Simulation summary

Crystal, Symmetry, System, Functional, Remark, Result
CsVS3, -, "(100) film, about 10 Å thick (on the ordered crystal's own axes), with O for the outermost S", MS1, -, highest spin magnetic moment among all atomic sites 1.166 μ_B
(100)-oriented In5P4As surface, I-4, thickness t = 18.7 Å, HSE06, -, CBM depth below vacuum 3.4 eV
NaSrCuF6, P312, "neutral point defect Vac_F, periodic cell with 27 atoms", DD-r2SCANH, -, theoretical energy separation between the highest filled and lowest empty states 6.053 eV; total magnetization of the cell 5 μ_B; highest spin magnetic moment among all atomic sites 1.468 μ_B
(010)-oriented Ca2YAu3 surface, Cmmm, thickness t = 15.2 Å, HSE06, -, theoretical E_gap 0.0 eV
Mg2Co3CuO6, Pm, -, PBEsol, not the ground state, average volume per atom 9 Å³ per atom
YZr2Co9, R3m, -, PBEsol, -, length of lattice vector a 4.775 Å; c 23.84 Å
Sc3As2, Pnma, "neutral point defect Vac_Sc (site 1 of 3), periodic cell with 40 atoms", r2SCAN, -, electronic density of states near the Fermi level (within about 0.4 eV) 0.753 states/eV per atom
CsKLi2Cd2O4, Cm, -, HSE06, -, "Hill shear modulus 17.54 GPa; Hill-averaged Young's modulus 47.01 GPa; E_mix (ref. CsLiCdO2 and KLiCdO2, both C2/m) 10.40 meV/atom; Poisson's ratio (Hill) 0.340; longitudinal acoustic velocity (polycrystalline average) 3.899 km s⁻¹; aggregate shear-wave velocity VS 1.919 km s⁻¹"
ZrTi6Sn4, R-3m, -, HSE06, -, theoretical E_gap 0.0 eV
(010)-oriented Cu2ZnSiO4 surface, C2/m, thickness t = 4.2 Å, HSE06, -, theoretical E_gap 1.6 eV
(010)-oriented Ag2TlAsS4 surface, I222, thickness t = 10.1 Å, r2SCAN, -, average nearest-neighbor distance 2.399 Å; film thickness (nucleus to nucleus) 9.562 Å; minimum nearest-neighbour distance 2.157 Å
Sn2SSe, Pmc2_1, -, LDA, -, average volume per atom 24 Å³ per atom
CrRh, Cmmm, -, MACE-MPA-0 (machine-learned potential), -, lowest optical phonon frequency at Γ (imaginary shown as negative) 121.2 cm^-1
InAl2PAs2, C2/m, -, PBEsol, -, length of lattice vector a 6.441 Å; length of lattice vector b 11.62 Å; c 3.671 Å; mass density 5.140 g/cm^3; average nearest-neighbor distance 2.595 Å; avg. distance from In to its 6 NNs 2.766 Å
ZrAuZn2, F-43m, "point defect Al_Zn (next to 4 Au and 4 Zn), 1 of 16 replaced", BEEF-vdW, doubtful: it includes the strain energy of another functional's geometry, substitutional energy -0.1 eV
Rh2Al3, P-3m1, -, HISS, -, electronic density of states near the Fermi level (within about 0.2 eV) 0.475 states/eV per atom